zinc(II) oxide, defect pair of an Ag dopant on a Zn site and a Zn-site vacancy (AgZn–VZn), charge 0, spin 1/2, about Cs symmetry, nucleus: Zn with 4 O at 1.94 to 2.01 Å, 2.01 Å from the atom with the most spin by DD-PBE0 on HSE06 geometries => quadrupole coupling eQVzz/h of ⁶⁷Zn 18.2 MHz, net spin on the atom (in its Voronoi cell) 0.004 electrons